Calculated properties

Crystal; Space group; Case; Method; Result
CaCoGe; P4/nmm; P = 9 GPa; mBEEF; theoretical energy gap 0.00 eV
K₂MgPbI₆; Fm-3m; -; DD-r2SCANH; theoretical energy gap 3.65 eV
VPd5As; P4/mmm; -; DFT-r2SCAN; "electronic DOS in a window of about ±0.2 eV centered on the Fermi energy 0.460 states/eV per atom; spin polarisation in the vicinity of the Fermi level 59.00 %; maximum atom-resolved spin moment 2.071 μ_B; M_orb for the most magnetic atomic species 0.010 μ_B"
CrZn6Ga6; C2/m; -; MACE-MPA-0 (machine-learned potential); V/N 16.4 Å3/atom
SrAuP; P6₃/mmc; -; CAM-B3LYP; theoretical minimum direct band gap 2.295 eV
Ru₂NiAl₃; P4/mmm; -0.8% uniaxial deformation along [001]; DFT-r2SCAN; "electronic DOS in a window of about ±0.2 eV centered on the Fermi energy 0.535 states/eV per atom; strain-induced change in total energy 0.789 meV per atom; σ_uniaxial (tensile > 0) -2.156 GPa"
TiNi₂Pt; P4/mmm; (001) plane strained biaxially by -3%; optB88-vdW; theoretical energy gap 0.00 eV
CsAlTe2; C2/c; -; DFT-PBEsol; frequency of the lowest Γ-point optical mode (negative values denote imaginary frequencies) 23.84 cm^-1
Ca₅O₄Se; C2/m; -; SevenNet-l3i5 (machine-learned potential); compression modulus 57 GPa
Sc₃Ni₂Ag₃; P-62m; -; DFT-r2SCAN; formation energy per atom -0.35 eV/atom
SrPdZnAs₂; I-4m2; -; DFT-r2SCAN; electronic DOS in a window of about ±0.2 eV centered on the Fermi energy 0.448 states/eV per atom
Cd₅HgO₆; C2/m; (001) plane strained biaxially by +1.6%; DFT-PBEsol; "reflectivity R(λ = 589 nm) 24.22 %; refractive index at 589 nm 2.763; k (589 nm) 0.650; refractive index at 193 nm 1.765; k (193 nm) 1.277"